Relaxed structures from a DFT study of Ga on As's site near the interface of pseudomorphic Al0.25Ga0.75As on GaAs(001)

They can include metastable forms and reference structures, such as a clean host or a free molecule. Learned potentials proposed many of the starting structures, and made any amorphous part.

A periodic cell (Al24As191Ga169, charge +2), relaxed in HSE06:
384
Lattice="11.3359 11.3359 0 -11.3359 11.3359 0 0 0 34.0223" pbc="T T T"
As 1.415 1.416 0.694
As -1.416 4.253 0.694
As 4.252 4.253 0.694
As -4.253 7.084 0.694
As 1.415 7.085 0.694
As 7.083 7.084 0.694
As -7.084 9.92 0.694
As -1.416 9.921 0.694
As 4.252 9.921 0.695
As 9.92 9.92 0.694
As -4.252 12.752 0.694
As 1.415 12.752 0.695
As 7.083 12.752 0.694
As -1.415 15.588 0.695
As 4.252 15.589 0.694
As 1.415 18.419 0.694
Ga -0.001 2.834 2.112
Ga -2.835 5.669 2.113
Ga 2.833 5.669 2.112
Ga -5.668 8.502 2.113
Ga -0.001 8.503 2.113
Ga 5.667 8.503 2.113
Ga -8.502 11.336 2.112
Ga -2.835 11.336 2.113
Ga 2.833 11.337 2.114
Ga 8.501 11.336 2.112
Ga -5.669 14.17 2.112
Ga 0 14.17 2.114
Ga 5.668 14.171 2.113
Ga -2.834 17.004 2.113
Ga 2.834 17.004 2.113
Ga 0 19.838 2.112
As -1.417 1.417 3.529
As -4.252 4.253 3.53
As 1.416 4.252 3.529
As -7.084 7.085 3.53
As -1.417 7.085 3.53
As 4.251 7.085 3.529
As -9.92 9.92 3.529
As -4.252 9.92 3.53
As 1.415 9.921 3.53
As 7.084 9.921 3.529
As -7.085 12.752 3.529
As -1.417 12.752 3.53
As 4.251 12.754 3.53
As -4.252 15.588 3.529
As 1.417 15.588 3.53
As -1.416 18.421 3.529
Ga 0 0.001 4.943
Ga -2.834 2.835 4.942
Ga 2.833 2.834 4.941
Ga -5.668 5.669 4.945
Ga -0.001 5.668 4.944
Ga 5.667 5.668 4.943
Ga -8.502 8.503 4.942
Ga -2.835 8.502 4.944
Ga 2.832 8.502 4.943
Ga 8.502 8.503 4.942
Ga -5.669 11.336 4.944
Ga -0.002 11.335 4.946
Ga 5.668 11.337 4.944
Ga -2.835 14.169 4.943
Ga 2.835 14.172 4.945
Ga 0.001 17.005 4.944
As 1.417 1.418 6.362
As -1.418 4.251 6.362
As 4.249 4.25 6.361
As -4.251 7.086 6.365
As 1.415 7.085 6.362
As 7.084 7.086 6.36
As -7.085 9.919 6.362
As -1.42 9.917 6.365
As 4.25 9.92 6.361
As 9.919 9.92 6.362
As -4.252 12.752 6.362
As 1.416 12.754 6.362
As 7.085 12.755 6.362
As -1.417 15.587 6.361
As 4.252 15.589 6.365
As 1.418 18.422 6.362
Ga -0.001 2.834 7.774
Ga -2.834 5.668 7.777
Ga 2.832 5.668 7.773
Ga -5.669 8.503 7.777
Ga -0.003 8.5 7.776
Ga 5.667 8.503 7.771
Ga -8.503 11.336 7.774
Ga -2.838 11.335 7.777
Ga 2.833 11.336 7.774
Ga 8.502 11.337 7.773
Ga -5.67 14.169 7.773
Ga -0.001 14.171 7.774
Ga 5.67 14.172 7.777
Ga -2.834 17.004 7.771
Ga 2.835 17.007 7.777
Ga 0.001 19.839 7.773
As -1.417 1.418 9.196
As -4.248 4.252 9.201
As 1.415 4.251 9.196
As -7.085 7.089 9.201
As -1.418 7.082 9.201
As 4.249 7.086 9.191
As -9.919 9.92 9.196
As -4.255 9.919 9.201
As 1.414 9.919 9.193
As 7.084 9.92 9.192
As -7.086 12.753 9.196
As -1.418 12.751 9.193
As 4.25 12.756 9.193
As -4.251 15.586 9.192
As 1.419 15.588 9.193
As -1.417 18.421 9.191
Ga -2.831 2.833 10.612
Ga 2.835 2.836 10.604
Ga -5.668 5.669 10.61
Ga 0 5.664 10.612
Ga 5.67 5.671 10.599
Ga -8.504 8.507 10.613
Ga -2.835 8.502 10.61
Ga 2.833 8.504 10.601
Ga 8.498 8.499 10.599
Ga -5.673 11.338 10.613
Ga -0.001 11.336 10.606
Ga 5.665 11.335 10.601
Ga 11.334 11.335 10.604
Ga -2.833 14.171 10.601
Ga 2.833 14.17 10.606
Ga -0.001 17.003 10.601
As 1.416 1.417 12.028
As -1.411 4.245 12.044
As 4.252 4.254 12.024
As -4.252 7.085 12.035
As 1.414 7.088 12.027
As 7.084 7.085 12.024
As -7.093 9.926 12.045
As -1.418 9.919 12.029
As 4.246 9.923 12.021
As 9.916 9.917 12.024
As -4.249 12.752 12.028
As 1.416 12.753 12.025
As 7.081 12.755 12.027
As -1.413 15.583 12.021
As 4.25 15.587 12.029
As 1.418 18.419 12.028
Ga -2.833 5.667 13.445
Ga 2.849 5.683 13.43
Ga -5.67 8.504 13.445
Ga 0.003 8.508 13.441
Ga 5.662 8.506 13.424
Ga -2.829 11.34 13.441
Ga 2.831 11.338 13.437
Ga 8.486 11.32 13.429
Ga -5.655 14.186 13.431
Ga 0.001 14.168 13.437
Ga 5.661 14.166 13.441
Ga -2.83 17 13.424
Ga 2.83 16.999 13.441
Ga -0.017 19.825 13.431
Ga 0.011 2.822 13.454
Ga -8.516 11.349 13.454
As 1.437 4.252 14.868
As -1.418 7.088 14.863
As 4.254 7.096 14.859
As -4.248 9.92 14.863
As 1.417 9.923 14.862
As 7.073 9.915 14.858
As 9.916 12.733 14.867
As -7.085 12.774 14.869
As -1.413 12.754 14.862
As 4.245 12.753 14.862
As -4.241 15.591 14.859
As 1.416 15.582 14.862
As 7.081 15.587 14.863
As -1.422 18.411 14.859
As 4.25 18.418 14.863
As 1.396 21.255 14.87
Ga 2.966 2.967 16.327
Ga 0.034 5.697 16.26
Ga 5.711 5.712 16.254
Ga -2.823 8.514 16.28
Ga 2.841 8.516 16.272
Ga 8.457 8.458 16.255
Ga 11.199 11.202 16.325
Ga 0.005 11.342 16.277
Ga 5.652 11.328 16.27
Ga -5.64 11.373 16.26
Ga 8.471 14.134 16.261
Ga -2.82 14.178 16.272
Ga 2.828 14.165 16.279
Ga -0.009 16.989 16.27
Ga 5.656 16.993 16.279
Ga 2.796 19.808 16.261
Ga 1.401 1.429 17.375
As -1.424 4.257 17.645
As -7.077 9.91 17.644
As 4.338 4.339 17.729
As -4.251 7.084 17.682
As 1.419 7.105 17.7
As 7.083 7.084 17.717
As 9.829 9.831 17.729
As -1.411 9.926 17.701
As 4.248 9.922 17.705
As 7.062 12.748 17.699
As -4.231 12.756 17.7
As 1.416 12.753 17.703
As -1.414 15.585 17.705
As 4.246 15.582 17.701
As 1.411 18.398 17.699
Ga -2.851 5.687 19.142
Ga 2.858 5.722 19.105
Ga -5.648 8.485 19.142
Ga 0.004 8.519 19.122
Ga 5.662 8.507 19.12
Ga -2.817 11.341 19.123
Ga 2.831 11.339 19.121
Ga 8.447 11.311 19.105
Ga -5.614 14.196 19.104
Ga 0.002 14.167 19.121
Ga 5.65 14.164 19.121
Ga -2.83 16.999 19.12
Ga 2.828 16.987 19.122
Ga -0.026 19.784 19.104
Ga -0.224 3.053 19.35
Ga -8.271 11.103 19.358
As 1.467 4.271 20.547
As -1.41 7.089 20.537
As -4.247 9.927 20.537
As 1.417 9.926 20.546
As 9.893 12.702 20.549
As -7.064 12.806 20.549
As -1.411 12.754 20.546
As 4.246 12.751 20.546
As 1.414 15.583 20.546
As 7.078 15.582 20.535
As 4.246 18.415 20.535
As 1.365 21.231 20.548
As 4.256 7.1 20.56
As 7.067 9.915 20.56
As -4.237 15.593 20.56
As -1.422 18.405 20.56
Al 0.006 0.008 22
Ga 2.826 2.828 22.015
Al -5.668 5.668 21.965
Al -0.009 5.689 21.976
Al 5.671 5.672 21.963
Ga -2.834 8.503 21.971
Ga 2.833 8.517 21.972
Ga 8.496 8.498 21.968
Al -5.648 11.329 21.976
Al 0.003 11.339 21.964
Al 5.654 11.337 21.967
Ga -2.82 14.169 21.971
Ga 2.83 14.167 21.967
Ga 8.474 14.187 21.988
Al 0 16.991 21.967
Ga 2.85 19.812 21.988
As 1.413 1.413 23.405
As -1.41 4.252 23.376
As 4.259 4.259 23.384
As -4.254 7.083 23.373
As 1.421 7.087 23.38
As 7.081 7.082 23.383
As -7.085 9.927 23.375
As -1.414 9.923 23.374
As 4.25 9.925 23.388
As 9.917 9.918 23.379
As 7.077 12.742 23.383
As -4.249 12.758 23.381
As 1.414 12.751 23.38
As -1.411 15.587 23.388
As 4.253 15.589 23.373
As 1.406 18.414 23.383
Ga -0.007 2.841 24.823
Ga -2.837 5.672 24.805
Ga 2.833 5.67 24.81
Ga -5.665 8.5 24.805
Ga -0.005 8.504 24.804
Ga 5.667 8.503 24.805
Ga -8.496 11.33 24.823
Ga -2.833 11.331 24.804
Ga 2.83 11.34 24.807
Ga 8.503 11.335 24.81
Ga -5.666 14.17 24.81
Ga 0.003 14.167 24.806
Ga 5.665 14.177 24.805
Ga -2.834 17.004 24.805
Ga 2.84 17.002 24.805
Ga -0.001 19.84 24.81
As -4.251 4.253 26.217
As 1.416 4.256 26.224
As -7.083 7.085 26.217
As -1.415 7.083 26.217
As 4.253 7.085 26.22
As -4.254 9.921 26.217
As 1.414 9.92 26.217
As 7.083 9.92 26.219
As -7.081 12.753 26.224
As -1.417 12.751 26.217
As 4.253 12.753 26.217
As 9.918 12.751 26.224
As -4.252 15.59 26.22
As 1.416 15.59 26.217
As -1.416 18.42 26.219
As 1.414 21.254 26.224
Al 0 0.001 27.643
Ga -2.836 2.836 27.644
Ga 2.834 2.834 27.646
Al -5.667 5.67 27.637
Al -0.002 5.67 27.641
Al 5.667 5.668 27.638
Ga -8.501 8.5 27.644
Ga -2.835 8.501 27.64
Ga 2.832 8.502 27.64
Ga 8.502 8.503 27.641
Al -5.666 11.335 27.641
Al -0.003 11.334 27.636
Al 5.668 11.338 27.637
Ga -2.834 14.169 27.64
Ga 2.836 14.173 27.639
Al 0.001 17.005 27.637
As -4.254 7.083 29.049
As 1.414 7.084 29.05
As 7.082 7.083 29.048
As -1.416 9.921 29.048
As 4.253 9.922 29.047
As -4.253 12.751 29.05
As 1.414 12.751 29.044
As -1.415 15.589 29.047
As 4.255 15.591 29.048
As 1.414 18.418 29.05
As 1.414 1.415 29.052
As -1.415 4.254 29.05
As 4.253 4.254 29.05
As -7.083 9.921 29.05
As 9.921 9.921 29.05
As 7.082 12.751 29.05
Ga -0.001 2.835 30.474
Ga -2.835 5.669 30.473
Ga 2.833 5.669 30.473
Ga -5.668 8.502 30.473
Ga -0.001 8.503 30.472
Ga 5.667 8.503 30.47
Ga -8.502 11.336 30.474
Ga -2.834 11.336 30.472
Ga 2.833 11.337 30.469
Ga 8.502 11.337 30.473
Ga -5.668 14.17 30.473
Ga 0 14.17 30.469
Ga 5.667 14.171 30.472
Ga -2.834 17.004 30.47
Ga 2.834 17.004 30.472
Ga 0 19.838 30.473
As -1.415 1.415 31.887
As -4.253 4.254 31.887
As 1.415 4.254 31.888
As -7.083 7.083 31.887
As -1.415 7.084 31.887
As 4.253 7.084 31.886
As -9.921 9.921 31.887
As -4.253 9.921 31.887
As 1.415 9.923 31.886
As 7.082 9.921 31.886
As -7.083 12.751 31.887
As -1.415 12.751 31.885
As 4.252 12.751 31.886
As -4.253 15.59 31.886
As 1.415 15.588 31.886
As -1.415 18.418 31.886
Al 0 0 33.304
Ga -2.835 2.835 33.303
Ga 2.833 2.835 33.303
Al -5.668 5.668 33.304
Al -0.001 5.669 33.304
Al 5.668 5.669 33.303
Ga -8.502 8.502 33.303
Ga -2.834 8.502 33.303
Ga 2.833 8.503 33.302
Ga 8.501 8.502 33.302
Al -5.668 11.336 33.304
Al 0 11.337 33.303
Al 5.667 11.337 33.303
Ga -2.834 14.17 33.302
Ga 2.833 14.17 33.303
Al 0 17.003 33.303

A periodic cell (Al24As191Ga169, charge +1, net moment 1 μB), relaxed in HSE06:
384
Lattice="11.3359 11.3359 0 -11.3359 11.3359 0 0 0 34.0223" pbc="T T T"
As 1.415 1.416 0.694
As -1.416 4.253 0.694
As 4.252 4.253 0.694
As -4.253 7.084 0.694
As 1.415 7.084 0.694
As 7.083 7.084 0.694
As -7.084 9.921 0.693
As -1.416 9.921 0.694
As 4.252 9.921 0.695
As 9.92 9.921 0.694
As -4.253 12.752 0.693
As 1.415 12.752 0.694
As 7.083 12.752 0.694
As -1.416 15.589 0.694
As 4.252 15.589 0.694
As 1.415 18.42 0.693
Ga 0 2.835 2.113
Ga -2.835 5.669 2.113
Ga 2.833 5.668 2.113
Ga -5.669 8.503 2.113
Ga -0.001 8.502 2.113
Ga 5.667 8.503 2.114
Ga -8.503 11.337 2.113
Ga -2.835 11.336 2.112
Ga 2.833 11.337 2.114
Ga 8.502 11.337 2.113
Ga -5.669 14.17 2.113
Ga -0.001 14.171 2.114
Ga 5.668 14.171 2.113
Ga -2.835 17.004 2.113
Ga 2.834 17.005 2.112
Ga 0 19.838 2.113
As -1.417 1.418 3.53
As -4.253 4.253 3.53
As 1.415 4.253 3.53
As -7.085 7.086 3.529
As -1.418 7.085 3.53
As 4.25 7.085 3.53
As -9.921 9.921 3.53
As -4.254 9.921 3.529
As 1.414 9.921 3.53
As 7.083 9.921 3.53
As -7.086 12.753 3.53
As -1.419 12.753 3.529
As 4.251 12.754 3.53
As -4.253 15.588 3.53
As 1.416 15.59 3.529
As -1.417 18.422 3.53
Ga -0.001 0.002 4.946
Ga -2.835 2.836 4.945
Ga 2.832 2.835 4.945
Ga -5.669 5.67 4.946
Ga -0.002 5.669 4.946
Ga 5.666 5.669 4.946
Ga -8.503 8.504 4.945
Ga -2.837 8.503 4.945
Ga 2.831 8.503 4.945
Ga 8.501 8.504 4.945
Ga -5.67 11.337 4.946
Ga -0.004 11.337 4.946
Ga 5.667 11.338 4.946
Ga -2.836 14.17 4.945
Ga 2.834 14.173 4.945
Ga 0 17.006 4.946
As 1.415 1.419 6.364
As -1.419 4.253 6.364
As 4.248 4.252 6.364
As -4.253 7.088 6.364
As 1.414 7.087 6.363
As 7.083 7.087 6.361
As -7.087 9.921 6.364
As -1.422 9.92 6.364
As 4.248 9.921 6.362
As 9.918 9.921 6.364
As -4.254 12.754 6.363
As 1.414 12.757 6.359
As 7.084 12.756 6.364
As -1.419 15.588 6.361
As 4.25 15.591 6.364
As 1.416 18.424 6.363
Ga -0.002 2.836 7.779
Ga -2.837 5.67 7.779
Ga 2.831 5.669 7.778
Ga -5.671 8.505 7.78
Ga -0.005 8.502 7.779
Ga 5.666 8.504 7.775
Ga -8.504 11.338 7.78
Ga -2.839 11.337 7.78
Ga 2.83 11.34 7.774
Ga 8.501 11.339 7.778
Ga -5.671 14.171 7.779
Ga -0.002 14.172 7.776
Ga 5.668 14.174 7.779
Ga -2.836 17.005 7.775
Ga 2.834 17.009 7.78
Ga 0 19.841 7.779
As -1.419 1.42 9.199
As -4.252 4.255 9.2
As 1.414 4.253 9.199
As -7.087 7.091 9.202
As -1.421 7.086 9.2
As 4.248 7.088 9.194
As -9.921 9.922 9.2
As -4.257 9.922 9.202
As 1.411 9.925 9.192
As 7.082 9.922 9.194
As -7.088 12.755 9.2
As -1.419 12.754 9.194
As 4.245 12.758 9.192
As -4.253 15.589 9.194
As 1.416 15.59 9.194
As -1.419 18.423 9.194
Ga -0.003 0.003 10.614
Ga -2.834 2.837 10.615
Ga 2.831 2.837 10.614
Ga -5.67 5.672 10.614
Ga -0.003 5.668 10.614
Ga 5.667 5.671 10.606
Ga -8.504 8.509 10.619
Ga -2.838 8.505 10.614
Ga 2.83 8.51 10.602
Ga 8.499 8.502 10.607
Ga -5.675 11.339 10.618
Ga -0.004 11.339 10.61
Ga 5.66 11.339 10.602
Ga -2.835 14.172 10.607
Ga 2.83 14.173 10.61
Ga -0.002 17.005 10.607
As 1.414 1.42 12.036
As -1.414 4.248 12.042
As 4.251 4.256 12.028
As -4.255 7.089 12.036
As 1.412 7.096 12.023
As 7.083 7.087 12.027
As -7.095 9.929 12.047
As -1.422 9.924 12.031
As 4.245 9.925 12.023
As 9.914 9.919 12.028
As -4.252 12.756 12.029
As 1.413 12.756 12.028
As 7.074 12.757 12.023
As -1.416 15.586 12.025
As 4.246 15.592 12.031
As 1.415 18.422 12.03
Ga -2.835 5.669 13.445
Ga 2.838 5.686 13.431
Ga -5.673 8.507 13.45
Ga -0.001 8.509 13.442
Ga 5.662 8.508 13.433
Ga -2.837 11.342 13.447
Ga 2.83 11.34 13.44
Ga 8.484 11.331 13.431
Ga -5.663 14.18 13.441
Ga -0.002 14.172 13.445
Ga 5.66 14.171 13.442
Ga -2.832 17.002 13.435
Ga 2.829 17.006 13.447
Ga -0.009 19.834 13.442
Ga 0.005 2.829 13.463
Ga -8.514 11.349 13.468
As 1.437 4.264 14.858
As -7.092 7.091 14.868
As -1.422 7.093 14.863
As 4.253 7.094 14.859
As -4.257 9.926 14.868
As 1.415 9.925 14.863
As 7.076 9.916 14.859
As 9.905 12.734 14.858
As -7.093 12.781 14.876
As -1.418 12.756 14.866
As 4.244 12.755 14.863
As -4.245 15.591 14.861
As 1.414 15.588 14.866
As 7.077 15.591 14.863
As -1.421 18.416 14.862
As 1.39 21.264 14.878
Ga 2.89 2.934 16.336
Ga 0.035 5.697 16.255
Ga 5.699 5.701 16.266
Ga -2.832 8.515 16.281
Ga 2.84 8.514 16.273
Ga 8.469 8.471 16.267
Ga 0 11.342 16.28
Ga 5.655 11.329 16.272
Ga 11.233 11.279 16.336
Ga -5.668 11.359 16.275
Ga 8.471 14.134 16.255
Ga -2.831 14.176 16.282
Ga 2.828 14.169 16.281
Ga -0.005 17.001 16.28
Ga 5.655 17.002 16.28
Ga 2.812 19.838 16.277
Ga -9.765 12.598 17.487
As -1.431 4.264 17.64
As -4.257 7.09 17.688
As 1.419 7.104 17.7
As 7.084 7.084 17.713
As -7.088 9.923 17.687
As -1.416 9.927 17.702
As 4.249 9.922 17.705
As 7.064 12.749 17.699
As -4.247 12.757 17.703
As 1.414 12.754 17.703
As -7.019 15.65 17.712
As -1.416 15.587 17.705
As 4.245 15.587 17.702
As 1.412 18.416 17.703
As -1.48 21.188 17.713
Ga -2.851 5.687 19.129
Ga 2.865 5.71 19.093
Ga -5.664 8.499 19.134
Ga 0.002 8.517 19.12
Ga 5.665 8.504 19.12
Ga -2.829 11.343 19.121
Ga 2.831 11.339 19.119
Ga 8.459 11.304 19.094
Ga -5.644 14.185 19.12
Ga 0 14.17 19.122
Ga 5.653 14.167 19.119
Ga -2.831 17.001 19.124
Ga 2.827 16.999 19.121
Ga -0.014 19.815 19.12
Ga -8.439 11.27 19.234
Ga -0.24 3.07 19.351
As 1.476 4.261 20.544
As -1.407 7.083 20.536
As -4.246 9.921 20.54
As 1.417 9.925 20.545
As 9.905 12.694 20.544
As -1.414 12.753 20.545
As 4.247 12.751 20.545
As 1.414 15.586 20.545
As 7.084 15.58 20.534
As 4.251 18.414 20.539
As 4.255 7.094 20.556
As 7.073 9.915 20.557
As -7.053 12.768 20.561
As -4.241 15.589 20.555
As -1.417 18.409 20.555
As 1.402 21.222 20.563
Al -5.666 5.666 21.96
Al 0.001 5.679 21.967
Ga -2.831 8.5 21.964
Ga 2.835 8.513 21.965
Al -11.314 11.32 21.987
Al -5.646 11.327 21.977
Al 0.001 11.339 21.961
Al 5.658 11.335 21.962
Ga -8.483 14.145 21.997
Ga -2.825 14.169 21.969
Ga 2.831 14.169 21.963
Ga 8.485 14.176 21.978
Al -5.663 17.004 21.962
Al 0.001 16.995 21.967
Ga -2.835 19.831 21.965
Ga 2.845 19.812 21.984
As -1.405 4.247 23.371
As 4.259 4.257 23.383
As -4.251 7.08 23.372
As 1.423 7.083 23.377
As 7.082 7.081 23.381
As -7.08 9.918 23.377
As -1.412 9.92 23.374
As 4.252 9.923 23.384
As -9.919 12.746 23.394
As 7.081 12.74 23.381
As -4.243 12.752 23.385
As 1.415 12.75 23.379
As -1.412 15.586 23.385
As 4.255 15.587 23.373
As 1.412 18.406 23.388
As -1.417 21.252 23.38
Ga 0.001 2.833 24.811
Ga -2.832 5.667 24.797
Ga 2.837 5.667 24.805
Ga -5.663 8.498 24.802
Ga -0.002 8.501 24.799
Ga 5.669 8.502 24.801
Ga -8.493 11.326 24.811
Ga -2.827 11.331 24.805
Ga 2.832 11.338 24.802
Ga 8.505 11.331 24.806
Ga -5.663 14.167 24.804
Ga 0.003 14.167 24.803
Ga 5.668 14.173 24.8
Ga -2.832 17.002 24.802
Ga 2.839 16.996 24.806
Ga 0.002 19.834 24.804
As -1.415 1.413 26.22
As -4.248 4.251 26.214
As 1.418 4.253 26.22
As -7.08 7.081 26.217
As -1.413 7.08 26.215
As 4.255 7.083 26.219
As -4.25 9.918 26.217
As 1.416 9.918 26.216
As 7.083 9.919 26.219
As -1.411 12.749 26.22
As -7.079 12.75 26.22
As 4.255 12.75 26.216
As -4.251 15.588 26.219
As 1.418 15.584 26.221
As -1.415 18.417 26.219
As 1.416 21.253 26.22
Ga -2.833 2.833 27.638
Al -5.664 5.666 27.634
Al 0.001 5.667 27.637
Ga -8.499 8.498 27.638
Ga -2.832 8.499 27.636
Ga 2.835 8.501 27.636
Al -11.334 11.334 27.637
Al -5.665 11.333 27.636
Al 0.002 11.332 27.636
Al 5.669 11.336 27.635
Ga -8.5 14.168 27.639
Ga -2.832 14.168 27.636
Ga 2.838 14.168 27.637
Al -5.667 17.003 27.636
Al 0.002 17.002 27.635
Ga -2.833 19.836 27.637
As 1.416 1.414 29.049
As -1.414 4.252 29.049
As 4.254 4.253 29.048
As -4.251 7.081 29.048
As 1.416 7.082 29.048
As 7.083 7.082 29.048
As -7.081 9.92 29.048
As -1.414 9.918 29.048
As 4.254 9.921 29.047
As 9.922 9.92 29.048
As -4.252 12.75 29.048
As 1.417 12.748 29.047
As 7.083 12.75 29.048
As -1.414 15.588 29.047
As 4.256 15.588 29.048
As 1.416 18.417 29.049
Ga 0.001 2.833 30.47
Ga -2.833 5.667 30.471
Ga 2.835 5.667 30.47
Ga -5.667 8.501 30.469
Ga 0.001 8.501 30.47
Ga 5.668 8.502 30.469
Ga -8.501 11.335 30.47
Ga -2.833 11.334 30.469
Ga 2.835 11.335 30.47
Ga 8.503 11.335 30.47
Ga -5.667 14.169 30.469
Ga 0.001 14.168 30.468
Ga 5.669 14.169 30.47
Ga -2.833 17.003 30.469
Ga 2.836 17.002 30.469
Ga 0.001 19.837 30.469
As -1.415 1.414 31.887
As -4.253 4.253 31.887
As 1.415 4.253 31.887
As -7.082 7.082 31.886
As -1.414 7.082 31.887
As 4.253 7.083 31.886
As -9.921 9.921 31.886
As -4.253 9.921 31.886
As 1.415 9.921 31.887
As 7.083 9.921 31.886
As -7.082 12.751 31.886
As -1.414 12.75 31.885
As 4.254 12.75 31.887
As -4.253 15.589 31.886
As 1.415 15.588 31.885
As -1.415 18.418 31.886
Al 0 0 33.303
Ga -2.834 2.834 33.303
Ga 2.834 2.834 33.302
Al -5.668 5.668 33.303
Al 0 5.668 33.303
Al 5.668 5.668 33.303
Ga -8.502 8.502 33.301
Ga -2.834 8.502 33.302
Ga 2.834 8.502 33.302
Ga 8.502 8.502 33.302
Al -5.668 11.336 33.302
Al 0 11.336 33.303
Al 5.668 11.336 33.303
Ga -2.834 14.17 33.301
Ga 2.834 14.17 33.302
Al 0 17.003 33.302
